Within one-shot HSE06 on r2SCAN+rVV10 orbitals and geometries, a free-standing (-111) film of 6 cation layers cut from monoclinic (P21/c) Hf0.5Zr0.5O2 (Hf and Zr in alternate planes, bare, doped with 2 Y for Hf and 1 O vacancy per 44 Å² cell, dopants in the outermost cation layer) (remark: not checked against measurements) is found to have a dopant formation energy with bixbyite Y$_2$O$_3$ as source and monoclinic HfO$_2$ as sink of -0.333 eV per Y.

One H2O molecule in PSG with a 1:8 P:Si atomic ratio (modeled as Si$_{32}$P$_4$O$_{74}$) (bottleneck geometry for a single cell: centre to nearest atom of the empty glass 2.15 Å, ring composition 8 Si, 1 P and 9 O, shortest guest–glass separation H···O 1.78 Å) was studied in PBE0-D3(BJ) on r2SCAN+rVV10 geometries (remark: not checked against measurements; the glass is a bond-switching model), where its energy barrier for permeation from the gas phase to the highest saddle point on the most favourable path through the glass equals 0.23 eV and its diffusion activation energy E$_D$ (maximum along the most favourable pathway through the glass, measured from the most stable site) equals 0.81 eV.

P21/c monoclinic HfO$_2$ with 12.5% Y and 6.25% Ce cation-site substitution and 3.12% compensating O-site vacancies (fully relaxed, single Hf$_{26}$Y$_4$Ce$_2$O$_{62}$ SQS) was studied in HSE06 (remark: not checked against measurements), where its computed bandgap (counting any defect levels) equals 3.93 eV.

a shorted capacitor of wurtzite Al0.67Sc0.33N (0001) between Al(111) electrodes (8 cation planes thick, ordered alloy with zigzag chains of the rarer cation, fcc Al strained to fit the film, abrupt single-domain model, with 1 N added for each outermost cation at its top interface, polarized toward the top interface) was studied in RPBE on r2SCAN+rVV10 geometries (remark: not checked against measurements; an electrode reconstructed; a band edge is near the Fermi level in r2SCAN+rVV10, so carriers may spill into the film), where its electric field across the film thickness (negative when opposing the polarisation) equals -3.7 MV/cm.

the gas-phase ion-pair formation e⁻ + 1,3-C4F6 → CF2CFCFCF⁺ (rearranged) + F⁻ + e⁻ (parent molecule: hexafluoro-1,3-butadiene) was studied in B2GP-PLYP-D3(BJ)//ωB97X-D3(BJ) (remark: not checked against measurements), where its reaction threshold energy from thermochemistry at 0 K equals 9.16 eV.

Within rev-vdW-DF2, CH$_2$NC on the mixed cobalt/silicon-terminated CoSi (100) surface (remark: this method missed its lab check) is found to have a formation energy E$_f$ with respect to gaseous CH$_4$, NH$_3$ and H$_2$ of 3.11 eV.

the gas-phase dissociation CHF=CH⁺ (rearranged) → CHFC⁺ + H (parent molecule: 2-fluorovinyl radical) was studied in ωB97M-V//ωB97X-D3(BJ) (remark: not checked against measurements), where its ΔE$_{diss}$(0 K) equals 6.37 eV.

Within CCSD(T)//PBE0-D3(BJ), the gas-phase reaction Zn(NiPr2)2 → Zn(NHiPr)(NiPr2) + propene (remark: not checked against measurements) is found to have a ΔH‡ (298 K), one step of 255.3 kJ mol⁻¹.

An O vacancy holding one H (charge 0; as H on metal; the missing O was bonded to 2 Ga; nearest metals Ga at 1.2 Å, Ga at 2.2 Å, Ga at 3.2 Å, Ga at 3.5 Å and Ga at 3.5 Å) in amorphous form of Ga$_2$O$_3$ was studied in LAK on r2SCAN geometries (remark: not checked against measurements; a learned potential made the glass; this form is never the stable one in HSE06), where its standard deviation of the complete electron paramagnetic resonance line shape from hyperfine coupling to indium, gallium and hydrogen nuclei equals 63.6 mT, its standard deviation of the full EPR spectrum due to In, Ga and H hyperfine splittings excluding the largest-contributing nucleus equals 9.8 mT and its participation ratio P of the spin distribution (~180-atom cell, whole cell = 1) equals 0.026.

Within HSE06 on r2SCAN geometries, an O atom (bonded to 1 In, 1 Ga and 2 Zn; to 1 Ga and 2 Zn without the defect; 3.81 Å from the defect) at interstitial H (charge -1; as a hydroxyl; nearest metals Zn at 2.2 Å, Ga at 2.4 Å, Ga at 2.6 Å, In at 2.7 Å and Ga at 3.1 Å) in amorphous form of InGaZnO$_4$ (remark: such values missed their lab check; a learned potential made the glass; the structure isn't a minimum in HSE06; metals trap two of the electrons, and in HSE06 such forms are almost never as stable as charge +1; includes a lasting rearrangement of the glass) is found to have a NQCC C_Q for ¹⁷O of -4.56 MHz.

the gas-phase dissociative electron attachment e⁻ + WCl5(OEt) → WCl5⁻ + OEt was studied in PBE0-D3(BJ)//ωB97X-D3(BJ) (remark: not checked against measurements; a structure keeps a stray imaginary mode), where its reaction threshold energy from thermochemistry at 0 K equals -0.58 eV.

Within B2GP-PLYP-D3(BJ)//ωB97X-D3(BJ), dissociative electron capture by gaseous TaH$_5$ to give TaH$_4$⁻ and atomic hydrogen (remark: not checked against measurements) is found to have a reaction threshold energy from thermochemistry at 0 K of 1.43 eV.